Simulation summary

Crystal, System, Functional, Remark, Result
alpha-diplatinum silicide, -, r²SCAN + SOC, not checked against measurements, "total Fermi surface area, summed over both spins 26.6 Å⁻²; ⟨vF⟩ 11.0 ×10⁵ m/s; N(EF) 0.248 states/(eV atom)"
amorphous silicon oxycarbide with 9% C and no H (modelled as Si42C10O64), "one CH4 molecule, at one cell's bottleneck, in a ring of 8 Si, 2 C and 6 O atoms, centred 1.42 Å from the nearest atom of the undisturbed glass, closest contact H to O 2.03 Å", r²SCAN on r²SCAN+rVV10 geometries, not checked against measurements; the glass is a bond-switching model, "gas permeation barrier, taken as the maximum insertion energy along the easiest path through the glass with respect to the free gas 4.79 eV; activation energy for diffusion, from the most stable site to the top of the easiest path through the glass 4.89 eV"
β-Si3N4(0001) with 6.0 OH and 6.0 NH per nm², "reaction O-[C4H12NSi]* + Hf(NMe2)4 → O-Hf(NMe2)3* + [C4H12NSi]NMe2 (Hf(NMe2)4 = tetrakis(dimethylamido)hafnium) at a full inhibitor layer of bis(dimethylamino)dimethylsilane (bound by SiMe2(NMe2)2 + H* → SiC4H12N* + C2H7N; 2.0 per nm²), 1.50 nm² cell, gas at 10 Pa", transition-state theory on rev-vdW-DF2//r²SCAN+rVV10, "not checked against measurements; from a constrained structure, not a true saddle; the slab has a lower form; with estimated vibrations", log10 of the forward rate constant from the adsorbed state (s⁻¹) at 250 °C -24.4
"Ag(111) surface carrying 3.5 adsorbed chlorine atoms per nm², with no termination before adsorption", "reaction 1/2 Cl2(g) → Cl(surface), surface area of 0.86 nm² per cell", RPBE//r²SCAN+rVV10, r2SCAN+rVV10 missed its lab check, average ΔE of reaction over the coverage range from zero to the present coverage -1.25 eV; mean energy of reaction for raising the coverage from 1.2 per nm² to this value -1.28 eV
bimolecular surface reaction of MoF₅ and BH₂ adsorbates to MoF₄ and BH₂F adsorbates on the (110) face of molybdenum, -, optB88-vdW//rev-vdW-DF2, this method puts whole depositions too far uphill, ΔE of reaction with adsorbates at infinite separation -0.35 eV
one H trapped in an O vacancy in amorphous In₂O₃, mean value over the sites, DD-PBE0, a learned potential made the glass; not checked against measurements; in r2SCAN it would probably ionise first at some sites, "minimum barrier for a single hop converting M–H to hydroxyl, q = +1 1.24 eV"
CH₃ adsorbed on Si-terminated tetragonal WSi₂(112), in-plane cell area 1.24 nm², rev-vdW-DF2, not checked against measurements; the surface itself rearranges, average adsorption energy per adsorbate at a coverage of 6.4 nm⁻² (negative if bound) -2.47 eV; average adsorption energy per adsorbate at a coverage of 8.0 nm⁻² (negative if bound) -2.27 eV; average adsorption energy per adsorbate at a coverage of 9.6 nm⁻² (negative if bound) -2.09 eV
reaction Co(Me-amd)2* + O* → Co(CH3NC(CH3)NCH2)(Me-amd)* + OH* on Co(0001), "Me-amd: N,N'-dimethylacetamidinate", harmonic transition-state theory on rev-vdW-DF2, this method missed its lab check on barriers, "log10 of the forward rate coefficient in s⁻¹ per surface site at 200 °C, for unit coverages of the reactants 2.7; log10 of the forward rate coefficient in s⁻¹ per surface site at 300 °C, for unit coverages of the reactants 4.6; log10 of the forward rate coefficient in s⁻¹ per surface site at 400 °C, for unit coverages of the reactants 5.9; log10 of the reverse rate constant in s⁻¹ at 300 °C, per site at unit coverages 6.4"
clean W(110), "reaction HfCp(NMe2)3 → Hf(C5H5)(NMe2)2* + NMe2* (HfCp(NMe2)3 = (cyclopentadienyl)tris(dimethylamido)hafnium) at a full inhibitor layer of N,N-dimethylaniline (bound by PhNMe2 → C8H10N* + ½ H2; 2.0 per nm²), A = 1.48 nm² per cell", r²SCAN+rVV10, "not checked against measurements; from a constrained structure, not a true saddle", "ETS − E(separated reactants) 5.80 eV; activation energy from the adsorbed state 6.73 eV; inhibitor-induced shift in transition-state energy (inhibited minus uninhibited surface, each at its best site) 8.77 eV"
bare NiAl (110) substrate, "C atom (bonded to O and Co, and to Ni of the surface) of intact adsorbed Co(CO)3(NO), adsorbed at a surface density of 1.08 × 10¹⁴ per cm²", PBEsol ΔSCF on r²SCAN+rVV10 geometries, not checked against measurements, "ΔBE(C 1s) vs. C bonded to O and Co in Co(CO)₃(NO)(g), bare-surface work function added -3.17 eV"
the reaction SiI4* → SiI3* + I* on Si-terminated ZrSi2(021) (axes c < a < b), -, harmonic transition-state theory on rev-vdW-DF2, "this method missed its lab check on barriers; the barrier may be far too high, as the path may not begin at the reactant's lowest pose; it probably has a faster way to split; no saddle, as the path falls straight to the products", "log₁₀ of the forward rate constant kf (s⁻¹) at 200 °C 5.8; log₁₀ of the forward rate constant kf (s⁻¹) at 300 °C 7.0; log₁₀ of the forward rate constant kf (s⁻¹) at 400 °C 7.9; log10 of the reverse rate constant in s⁻¹ at 300 °C, per site at unit coverages -3.2; log10 of the reactive sticking probability at 300 °C 0.0"
5-layer stack of WS2 in AbA CaC AbA BaB AcA stacking, "stacking listed bottom to top, anions in uppercase", DFT (LDA), not checked against measurements, distance between neighboring atomic planes at the interface of layers 1 and 2 from the bottom 2.940 Å; distance between neighboring atomic planes at the interface of layers 2 and 3 from the bottom 2.945 Å; distance between neighboring atomic planes at the interface of layers 3 and 4 from the bottom 2.948 Å; distance between neighboring atomic planes at the interface of layers 4 and 5 from the bottom 2.939 Å